Calculated properties

We ran HSE06 ΔSCF on r²SCAN+rVV10 geometries on a Si atom (bonded to 3 H, and to O of the surface) of intact adsorbed SiH3Cl on hydroxylated m-HfO₂(-111) slab with 2.3 singly coordinated and 2.3 bridge-bonded OH groups per nm² of surface (areal coverage of 0.76 per square nanometer) (remark: not checked against measurements; partly dissociated, with a bond stretched by over 18%; at best metastable, as a reacted form is lower) and found that its ΔBE(Si 2p3/2) vs. Si bonded to 3 H and Cl in SiH₃Cl(g) is -1.74 eV.
We ran r²SCAN+rVV10 on the reaction In-O + HCl → In-Cl + H-O of one molecule with one In-O bond in glassy InGaZnO₄ (at one 2.12 Å bond picked for a low transition state, with the attacked In bonded to 6 O, and the leaving O to 1 Zn and 2 In at angles of 116° and 138° to the bond, before the molecule comes) (remark: a learned potential made the glass) and found that its attacked-In Bader charge is 1.94 e and its Bader charge q(O) of the leaving atom is -1.27 e.
We ran harmonic transition-state theory on optB88-vdW//rev-vdW-DF2 on the reaction Al(C2H5)* → Al* + C2H5* on Al/Cu-terminated η2-CuAl(001) (axes b < c < a) (remark: the same calculation in rev-vdW-DF2 missed its lab check on barriers) and found that its log10 k_fwd (s⁻¹) at 200 °C is 8.8, its log10 k_fwd (s⁻¹) at 300 °C is 9.3, its log10 k_fwd (s⁻¹) at 400 °C is 9.7 and its log10 of the backward rate constant in site⁻¹ s⁻¹ at 300 °C and unit coverages is 7.6.
We ran DD-PBE0 on the O-site F dopant in amorphous InGaZnO (In/Ga/Zn = 10/1/1) (on a fourfold-coordinated O site with In neighbors at 2.09, 2.15, 2.26 and 2.42 Å in the defect-free host) (remark: a learned potential made the glass; not checked against measurements; one site in one model; one of its charges may have a lower form; the ion has left its site, so it's more like an interstitial near a neutral vacancy) and found that its (+/−) level's depth below the conduction band minimum is -0.68 eV.
We ran HSE06 on r²SCAN geometries on a Ga atom (bonded to 5 O; 3.88 Å from the defect) (the lower in coupling of 2 such) at an O vacancy (charge 0; the missing O was bonded to 3 Ga; nearest metals Ga at 1.4 Å, Ga at 1.6 Å, Ga at 2.8 Å, Ga at 3.2 Å and Ga at 3.4 Å) in amorphous indium gallium oxide with an atomic In:Ga ratio of 1:5 (remark: such values missed their lab check; a learned potential made the glass) and found that its ⁷¹Ga quadrupolar coupling constant C_Q is 7.0 MHz.
We ran HSE06 (partly with r²SCAN force constants) + T-matrix and Boltzmann transport on a Fe interstitial in ZnSe (zinc(II) selenide) (charge state +1, 3 unpaired electrons, free-carrier scattering neglected, defect concentration 1 × 10²⁰ cm⁻³) (remark: the same calculation in r2SCAN missed its lab check on dopants that give free carriers; the defect's scattering is probably a little low; leaves out scattering by the defect's spin or reorientation) and found that its avg. phonon-defect scattering rate (ΔIFC only, f = 0.5 THz) is 0.040 ns⁻¹, its avg. phonon-defect scattering rate (ΔIFC only, f = 1 THz) is 1.0 ns⁻¹, its avg. phonon-defect scattering rate (ΔIFC only, f = 1.5 THz) is 12 ns⁻¹, its avg. phonon-defect scattering rate (ΔIFC only, f = 2 THz) is 35 ns⁻¹ and its avg. phonon-defect scattering rate (ΔIFC only, f = 3 THz) is 35 ns⁻¹.
We ran r²SCAN on B on Si's site with added H near the interface of pseudomorphic Si0.75Ge0.25 on Si(001) (z = 7.5 Å into Si, with z = 0 at interface 1) (remark: one site in one model; the passivant doesn't stay bonded at the defect; not checked against measurements) and found that its energy gain on capture of a free H atom (positive if bound) without change of the charge state -1 is 0.47 eV.
We ran r²SCAN ΔSCF on r²SCAN+rVV10 geometries on an F atom (in F5W; bonded to W, and to Al of the surface; F-W 2.00 Å, F-surface Al 1.99 Å) of reacted WF6 (split into F5W (on Al and O) and F (on Al)) on clean amorphous Al₂O₃ surface (areal coverage of 0.90 per square nanometer) (remark: its lab check passed, but had no case like this; one small patch, and a learned potential made the glass; other products may be lower; less sure, as electrons probably drifted into a level that the hole pulls down) and found that its F 1s binding energy (referenced to the vacuum level of the adsorbate-free surface, calibrated to one measured line) is 691.59 eV.
We ran CCSD(T)//ωB97X-D3(BJ) on the exchange reaction SiH₃OCH₃(g) + BH₃(g) → SiH₄(g) + BH₂OCH₃(g) (remark: not checked against measurements) and found that its enthalpy of the singlet transition state relative to the separated reactants at 298 K is -1.3 kJ/mol.
When a Si-for-La substitution paired with a Zr-for-La substitution in A-type lanthanum(III) oxide (charge +1, spin 1/2, about Cs symmetry, nucleus: Si with 4 O at 1.64 to 1.70 Å, 1 Zr at 3.09 Å and 2 La at 3.23 Å, part of the defect, 3.09 Å from the atom with the most spin) is calculated with DD-PBE0 on HSE06 geometries (remark: this charge is never the stable one; the isotropic part lacks core polarization), the isotropic HFCC of ²⁹Si is -39.7 MHz and the ²⁹Si anisotropic hyperfine parameter b (with A∥ = a + 2b) is -0.43 MHz.
When interstitial H (charge 0; as H on metal; nearest metals Zn at 1.6 Å, Zn at 1.9 Å, In at 2.4 Å, Zn at 3.1 Å and Zn at 3.2 Å) in amorphous indium zinc oxide with an atomic In:Zn ratio of 1:1 is calculated with HSE06 (remark: not checked against measurements; a learned potential made the glass; the structure isn't a minimum in HSE06), the energy relative to the mean of the two neighbouring charge states, positive if this form is never stable, counting only the hydride at -1 is 2.39 eV.
When the IrO₂/o-ZrO₂/IrO₂ stack in short circuit ((001)-oriented Pca2_1 film, O-terminated (100) electrodes) (8 cation planes thick, rutile IrO2 strained to fit the film, single domain, polarization counted from cubic fluorite, polarized from bottom to top, with one O moved from the film's outermost layer into the electrode at the bottom interface, one per 80 Å², neutral cell) is calculated with r²SCAN+rVV10 (remark: not checked against measurements; an electrode reconstructed; the film didn't stay uniform, so its phase and any polarization are only the starting ones), the Bader electron transfer ΔN (defect → bottom-electrode atoms) is 0.42, the defect-induced change in total Bader electron population of the top electrode's host atoms is 0.03, the Bader charge of the displaced O is -0.40 e and the depth of the moved O beyond the electrode's first metal plane is 1.32 Å.